First-principles data

At the scalar-relativistic CCSD(T) level, a neutral B atom interacting with a neutral Ga atom in vacuum (lowest electronic state found, relative to the separate atoms) (remark: not checked against measurements) shows an interaction energy (0.8 Å apart) of 67.74 eV, an interaction energy (0.9 Å apart) of 43.66 eV, an interaction energy (1 Å apart) of 28.75 eV, an interaction energy (1.1 Å apart) of 18.98 eV, an interaction energy (1.2 Å apart) of 11.97 eV and an interaction energy (1.3 Å apart) of 7.214 eV. At the scalar-relativistic PBE0 level, a neutral Zr atom interacting with a neutral Sn atom in vacuum (lowest electronic state found, relative to the separate atoms) (remark: not checked against measurements) shows an interaction energy (2.2 Å apart) of -0.483 eV and an interaction energy (2.4 Å apart) of -1.604 eV. At the scalar-relativistic Hartree-Fock level, a neutral Br atom interacting with a neutral Hg atom in vacuum (lowest electronic state found, relative to the separate atoms) (remark: not checked against measurements) shows an interaction energy (0.8 Å apart) of 626.0 eV, an interaction energy (0.9 Å apart) of 386.2 eV, an interaction energy (1 Å apart) of 240.6 eV, an interaction energy (1.1 Å apart) of 152.4 eV, an interaction energy (1.2 Å apart) of 98.26 eV and an interaction energy (1.3 Å apart) of 64.19 eV. At the scalar-relativistic MP2 level, a neutral Zn atom interacting with a neutral Rh atom in vacuum (lowest electronic state found, relative to the separate atoms) (remark: not checked against measurements) shows an interaction energy (1.3 Å apart) of 33.75 eV, an interaction energy (1.4 Å apart) of 20.81 eV, an interaction energy (1.5 Å apart) of 12.61 eV, an interaction energy (1.6 Å apart) of 7.360 eV, an interaction energy (1.8 Å apart) of 1.436 eV and an interaction energy (2 Å apart) of -0.782 eV. According to scalar-relativistic r²SCAN, a neutral C atom interacting with a neutral Se atom in vacuum (lowest electronic state found, relative to the separate atoms) (remark: not checked against measurements) has an interaction energy (0.125 Å apart) of 9687.9 eV, an interaction energy (0.15 Å apart) of 6979.3 eV, an interaction energy (0.2 Å apart) of 3981.7 eV, an interaction energy (0.25 Å apart) of 2519.1 eV, an interaction energy (0.3 Å apart) of 1719.6 eV and an interaction energy (0.35 Å apart) of 1202.4 eV. At the scalar-relativistic PBE0 level, a neutral Os atom interacting with a neutral Pt atom in vacuum (lowest electronic state found, relative to the separate atoms) (remark: not checked against measurements; lacks spin-orbit coupling, which matters here) shows an interaction energy (1.1 Å apart) of 188.4 eV, an interaction energy (1.2 Å apart) of 114.8 eV, an interaction energy (1.3 Å apart) of 69.28 eV, an interaction energy (1.4 Å apart) of 41.24 eV, an interaction energy (1.5 Å apart) of 23.97 eV and an interaction energy (1.6 Å apart) of 13.36 eV. According to scalar-relativistic MP2, a neutral B atom interacting with a neutral Hg atom in vacuum (lowest electronic state found, relative to the separate atoms) (remark: not checked against measurements) has an interaction energy (0.5 Å apart) of 657.9 eV, an interaction energy (0.6 Å apart) of 380.5 eV, an interaction energy (0.7 Å apart) of 223.9 eV, an interaction energy (0.8 Å apart) of 133.4 eV, an interaction energy (0.9 Å apart) of 81.40 eV and an interaction energy (1 Å apart) of 50.83 eV. According to scalar-relativistic Hartree-Fock, a neutral Ne atom interacting with a neutral Re atom in vacuum (lowest electronic state found, relative to the separate atoms) (remark: not checked against measurements) has an interaction energy (0.25 Å apart) of 7169.0 eV, an interaction energy (0.3 Å apart) of 4597.5 eV, an interaction energy (0.35 Å apart) of 3054.7 eV, an interaction energy (0.4 Å apart) of 2114.5 eV, an interaction energy (0.45 Å apart) of 1510.3 eV and an interaction energy (0.5 Å apart) of 1099.2 eV. According to scalar-relativistic LDA, a neutral Ge atom interacting with a neutral Bi atom in vacuum (lowest electronic state found, relative to the separate atoms) (remark: not checked against measurements; lacks spin-orbit coupling, which matters here) has an interaction energy (1.8 Å apart) of 2.760 eV, an interaction energy (2 Å apart) of -1.506 eV and an interaction energy (2.2 Å apart) of -3.096 eV. At the scalar-relativistic Hartree-Fock level, a neutral Ba atom interacting with a neutral Pt atom in vacuum (lowest electronic state found, relative to the separate atoms) (remark: not checked against measurements) shows an interaction energy (0.4 Å apart) of 9097.5 eV, an interaction energy (0.45 Å apart) of 6361.2 eV, an interaction energy (0.5 Å apart) of 4605.3 eV, an interaction energy (0.6 Å apart) of 2566.5 eV, an interaction energy (0.7 Å apart) of 1485.0 eV and an interaction energy (0.8 Å apart) of 896.6 eV. According to scalar-relativistic PBE0, a neutral P atom interacting with a neutral W atom in vacuum (lowest electronic state found, relative to the separate atoms) (remark: not checked against measurements) has an interaction energy (0.25 Å apart) of 10299.8 eV, an interaction energy (0.3 Å apart) of 6554.5 eV, an interaction energy (0.35 Å apart) of 4386.1 eV, an interaction energy (0.4 Å apart) of 3046.4 eV, an interaction energy (0.45 Å apart) of 2160.7 eV and an interaction energy (0.5 Å apart) of 1552.7 eV. According to scalar-relativistic LDA, a neutral Cl atom interacting with a neutral Ba atom in vacuum (lowest electronic state found, relative to the separate atoms) (remark: not checked against measurements) has an interaction energy (1.2 Å apart) of 79.80 eV, an interaction energy (1.3 Å apart) of 53.68 eV, an interaction energy (1.4 Å apart) of 36.00 eV, an interaction energy (1.5 Å apart) of 23.46 eV, an interaction energy (1.6 Å apart) of 14.74 eV and an interaction energy (1.8 Å apart) of 4.152 eV. According to scalar-relativistic r²SCAN, a neutral Ar atom interacting with a neutral Sr atom in vacuum (lowest electronic state found, relative to the separate atoms) (remark: not checked against measurements) has an interaction energy (3.25 Å apart) of 0.173 eV, an interaction energy (3.5 Å apart) of 0.115 eV, an interaction energy (3.75 Å apart) of 0.074 eV and an interaction energy (4 Å apart) of 0.046 eV. According to scalar-relativistic CCSD(T), a neutral Sc atom interacting with a neutral Mo atom in vacuum (lowest electronic state found, relative to the separate atoms) (remark: not checked against measurements) has an interaction energy (0.9 Å apart) of 182.6 eV, an interaction energy (1 Å apart) of 112.5 eV, an interaction energy (1.1 Å apart) of 69.87 eV, an interaction energy (1.2 Å apart) of 42.91 eV, an interaction energy (1.3 Å apart) of 25.71 eV and an interaction energy (1.4 Å apart) of 14.71 eV. According to scalar-relativistic CCSD(T), a neutral Ir atom interacting with a neutral Hg atom in vacuum (lowest electronic state found, relative to the separate atoms) (remark: not checked against measurements; lacks spin-orbit coupling, which matters here; less sure, as one determinant describes the pair poorly) has an interaction energy (1.3 Å apart) of 94.77 eV and an interaction energy (2 Å apart) of 4.122 eV. At the scalar-relativistic Hartree-Fock level, a neutral Ca atom interacting with a neutral Cd atom in vacuum (lowest electronic state found, relative to the separate atoms) (remark: not checked against measurements) shows an interaction energy (2 Å apart) of 6.093 eV, an interaction energy (2.2 Å apart) of 3.733 eV, an interaction energy (2.4 Å apart) of 2.363 eV, an interaction energy (2.6 Å apart) of 1.585 eV, an interaction energy (2.8 Å apart) of 1.013 eV and an interaction energy (3 Å apart) of 0.615 eV. According to scalar-relativistic MP2, an isolated pair of neutral Ni and Tc atoms (lowest electronic state found, relative to the separate atoms) (remark: not checked against measurements; far from CCSD(T), as second order isn't enough) has an interaction energy (1.5 Å apart) of 4.763 eV. According to scalar-relativistic Hartree-Fock, a neutral Co atom interacting with a neutral Cu atom in vacuum (lowest electronic state found, relative to the separate atoms) (remark: not checked against measurements) has an interaction energy (0.6 Å apart) of 629.7 eV, an interaction energy (0.7 Å apart) of 360.5 eV, an interaction energy (0.8 Å apart) of 220.4 eV, an interaction energy (0.9 Å apart) of 135.6 eV, an interaction energy (1 Å apart) of 84.37 eV and an interaction energy (1.1 Å apart) of 54.36 eV. According to scalar-relativistic r²SCAN, a neutral Br atom interacting with a neutral Pt atom in vacuum (lowest electronic state found, relative to the separate atoms) (remark: not checked against measurements; lacks spin-orbit coupling, which matters here) has an interaction energy (1.1 Å apart) of 135.7 eV, an interaction energy (1.2 Å apart) of 83.84 eV, an interaction energy (1.3 Å apart) of 51.52 eV, an interaction energy (1.4 Å apart) of 31.03 eV, an interaction energy (1.5 Å apart) of 17.90 eV and an interaction energy (1.6 Å apart) of 9.468 eV. At the scalar-relativistic Hartree-Fock level, a neutral Ca atom interacting with a neutral V atom in vacuum (lowest electronic state found, relative to the separate atoms) (remark: not checked against measurements) shows an interaction energy (1.8 Å apart) of 6.031 eV, an interaction energy (2 Å apart) of 3.959 eV, an interaction energy (2.2 Å apart) of 2.632 eV and an interaction energy (2.4 Å apart) of 1.705 eV. At the scalar-relativistic Hartree-Fock level, an isolated pair of neutral Ni and Kr atoms (lowest electronic state found, relative to the separate atoms) (remark: not checked against measurements) shows an interaction energy (0.6 Å apart) of 906.7 eV, an interaction energy (0.7 Å apart) of 532.9 eV, an interaction energy (0.8 Å apart) of 304.0 eV, an interaction energy (0.9 Å apart) of 178.0 eV, an interaction energy (1 Å apart) of 109.3 eV and an interaction energy (1.1 Å apart) of 70.05 eV. At the scalar-relativistic ωB97M-V level, a neutral Ge atom interacting with a neutral Se atom in vacuum (lowest electronic state found, relative to the separate atoms) (remark: not checked against measurements) shows an interaction energy (0.25 Å apart) of 11011.1 eV, an interaction energy (0.3 Å apart) of 7175.6 eV, an interaction energy (0.35 Å apart) of 4755.8 eV, an interaction energy (0.4 Å apart) of 3306.7 eV, an interaction energy (0.45 Å apart) of 2373.7 eV and an interaction energy (0.5 Å apart) of 1725.8 eV. According to scalar-relativistic MP2, an isolated pair of neutral Sb and Tl atoms (lowest electronic state found, relative to the separate atoms) (remark: not checked against measurements) has an interaction energy (0.9 Å apart) of 563.2 eV, an interaction energy (1 Å apart) of 357.5 eV and an interaction energy (1.1 Å apart) of 227.6 eV. According to scalar-relativistic CCSD(T), a neutral He atom interacting with a neutral Se atom in vacuum (lowest electronic state found, relative to the separate atoms) (remark: not checked against measurements) has an interaction energy (2.2 Å apart) of 0.391 eV, an interaction energy (2.4 Å apart) of 0.193 eV, an interaction energy (2.6 Å apart) of 0.090 eV and an interaction energy (2.8 Å apart) of 0.039 eV.